Simulation summary

Task: estimate the r2SCAN result for V5S8 (P-1).
Answer: shear modulus of elasticity 47.8 GPa, tensile modulus 115 GPa, Poisson's ratio σ 0.20, theoretical density 3.75 g/cm³, hydrostatic bulk modulus 64.1 GPa and universal elastic anisotropy index 0.12
Experimentally, V5S8 (C2/m) has a density of 3.9 g/cm³ (single crystal, F2/m setting, measured density).